DFT results

orthorhombic AlCuSSe [I212121], point defect Ga_Al, on 1 of 8 sublattice sites; r2SCAN meta-GGA; unit cell dimension a: 5.437 angstrom; unit-cell edge length b: 5.451 angstrom; c: 10.77 angstrom; average nearest-neighbor distance at the 4-coordinate dopant site: 2.358 angstrom; volumetric strain based on volume per atom: 0.156 %
monoclinic AgCd2InS4 [Cm], point defect Sb_Cd (site 2 of 2), on 1 of 8 sublattice sites; r2SCAN meta-GGA; unit cell dimension a: 14.99 angstrom; unit-cell edge length b: 4.110 angstrom; c: 7.186 angstrom; average nearest-neighbor distance at the 4-coordinate dopant site: 2.680 angstrom; volumetric strain based on volume per atom: 0.290 %